First-principles data

Si-site Co substitution at the coincidence interface joining tetragonal WSi2(110) to Si-terminated 3C-SiC(111), 0.71 nm² of interface per solute atom, surface cell ratio 4:9, relative rotation 0.2°, residual SiC strain -1.7% / -2.5%; RPBE (remark: the same calculation in r2SCAN missed its lab check; an idealized interface, with no sites tried inside the SiC); Rice-Wang change in work of separation per solute atom, solute on the WSi2 fracture surface (negative if embrittling) -0.31 eV
Mn substituting for Si at the Σ11 (113)[1-10] symmetric tilt grain boundary in fluorite NiSi2, one solute atom per 0.72 nm²; RPBE (remark: not checked against measurements; the cut leaves faces that lie above the crystal's plain ones); Rice-Wang change in work of separation per solute atom, solute left in its as-cleaved position (negative if embrittling) 1.39 eV
interfacial W in the Ir(111)/bcc-Ta(110) coincidence-lattice supercell, one impurity atom per 0.77 nm², near-coincidence match of 6:5 surface cells, in-plane rotation 19.5°, misfit accommodated by straining the tantalum 0.8% and -1.3%; r²SCAN (remark: this method missed its lab check; an idealized interface, with no sites tried inside the Ta; the conductor would break within itself first); Rice-Wang ΔW_sep per solute, solute retained on the cleaved Ir surface (< 0 embrittling) -0.54 eV; change in ideal work of separation per area, solute remaining on the Ir surface -0.11 J m⁻²
sulfur at the (0001)/(0001) ruthenium–titanium coincidence interface, one impurity atom per 1.01 nm², near-coincidence match of 16:13 surface cells, in-plane rotation 13.9°, misfit accommodated by straining the titanium 2.2% and 2.2%; r²SCAN (remark: this method missed its lab check; an idealized interface, with no sites tried inside the Ti; the conductor would break within itself first); Rice-Wang ΔW_sep per solute, solute retained on the cleaved Ru surface (< 0 embrittling) -1.94 eV; change in ideal work of separation per area, solute remaining on the Ru surface -0.31 J m⁻²